Al₃Sc₄N₇ (space group R3m) was studied in DFT-PBEsol, where its G_H equals 162.5 GPa, its Young's modulus E in the Hill approximation equals 394.2 GPa, its elastic constant C11 equals 460.7 GPa, its elastic constant C12 equals 127.0 GPa and its elastic constant C13 equals 93.89 GPa.
ZnMgHg₄Se₄Te₂ (space group C222) was studied in PET-MAD-S 1.6 (machine-learned potential), where its G_H equals 15.80 GPa, its Young's modulus E in the Hill approximation equals 42.50 GPa, its maximum phonon frequency at Γ (simulation cell) equals 271.9 cm⁻¹, its energy of mixing ΔE_mix (reference states: Hg₂ZnSe₂Te and Hg₂MgSe₂Te, both in space group I4̄m2) equals -0.184 meV atom⁻¹, its polycrystalline Poisson's ratio ν (Hill average) equals 0.345 and its longitudinal wave velocity of the polycrystalline aggregate equals 3.128 km/s.
Within MACE-MPA-0 (machine-learned potential), Cr₂SrC₂ (space group I4/mmm) is found to have a G_H of 27.56 GPa, a Young's modulus E in the Hill approximation of 75.93 GPa, an elastic constant C11 of 214.0 GPa, an elastic constant C12 of 83.68 GPa, an elastic constant C13 of 49.49 GPa and an elastic constant C33 of 156.2 GPa.
Within PET-OMat-S (machine-learned potential), CaAgSb (space group F-43m) is found to have a G_H of 23.06 GPa, a Young's modulus E in the Hill approximation of 59.80 GPa, an elastic constant C11 of 72.24 GPa, an elastic constant C12 of 37.32 GPa, an elastic constant C44 of 27.79 GPa and a polycrystalline Poisson's ratio ν (Hill average) of 0.296.